Calculated properties

PBEsol run on Ba₃La₄O₉ in R32 finished: B0 = 96 GPa